When V_O near the a-SiO2/a-InGaZnO4 interface, model 2 (1.8 Å deep in the a-SiO2 layer measured from interface 2, bonded to 1 In and 1 Si) is calculated with HISS (remark: one site in one model; not converged with the cell's size; the same calculation in HSE06 missed its lab check), the Et − Ev (+2/0), a-InGaZnO4 is 3.42 eV.